Task: estimate the HISS result for the (100) facet of BaRuIrGe2 (barium ruthenium iridium germanide) (I-4m2) (slab thickness = 17.1 Å).
Answer: work function Φ 3.8 eV

Task: estimate the PBEsol result for the (11-20) facet of intermetallic PdSn (P6_3/mmc) (slab thickness = 8.1 Å).
Answer: work function Φ 4.5 eV

Task: estimate the r2SCAN result for the (100) facet of intermetallic VNi5 (Cmmm) (slab thickness = 7.0 Å).
Answer: work function Φ 4.8 eV

Q: What does vdW-DF-C09 give for the (110) facet of intermetallic Pd3Ni2 (C2/c) (slab thickness = 8.2 Å)?
A: The work function Φ is 4.9 eV.

Task: estimate the LDA result for the (110) facet of silver sesquioxide (Ag2O3) (Fdd2) (slab thickness = 4.0 Å).
Answer: work function Φ 6.6 eV

Task: estimate the HSEsol result for the (100) surface of MoAl (P4/nmm) (8.0 Å film).
Answer: work function Φ 4.1 eV

Q: What does WC give for the point defect Hg_Ag in a sheet of silver tetrachloroaurate (AgAuCl4) (1 out of 6)?
A: The work function Φ is 6.0 eV.

Task: estimate the HSE06 result for the (11-20) facet of intermetallic RhPd (P3m1) (slab thickness = 6.8 Å).
Answer: work function Φ 4.8 eV